Calculated properties

When the (010) surface of Ni3Se4O10Cl2 (space group C2/m) (ending in NiCl2 over 3 O, from the bulk band edges) is calculated with DFT-HSE06, the EA is 3.35 eV.
We ran DFT-HSE06 on the (001) surface of Ag2S2O7 (space group P-1) (ending in half a plane of O over half a plane of O and S, from the bulk band edges) and found that its EA is 4.41 eV.
When orthorhombic thallium monoiodide (001) (outermost layer a half-occupied layer of TlI, subsurface TlI, from the bulk band edges) is calculated with r2SCAN+rVV10, the EA is 3.26 eV. When TlI (Cmcm) is measured, the electron affinity is 3 eV.
When the (100) surface of TaNbO4 (space group C2/m) (ending in O over Nb, from the bulk band edges) is calculated with DFT-r2SCAN, the EA is 3.77 eV.
When tetragonal Sr3Mn2O7 (001) (space group I4/mmm) (outermost layer O, subsurface Sr, from the bulk band edges) is calculated with DFT-HSE06, the EA is 2.18 eV.
When barite-type barium selenate (001) (outermost layer O, subsurface O and Ba, from the bulk band edges) is calculated with DFT-r2SCAN, the EA is 2.74 eV.
We ran DFT-HSE06 on orthorhombic scandium tungstate (100) (outermost layer O, subsurface O and WO, from the bulk band edges) and found that its EA is 3.68 eV.
When the (112) surface of InPS4 (space group I-4) (ending in S over InP, from the bulk band edges) is calculated with DFT-HSE06, the EA is 3.40 eV.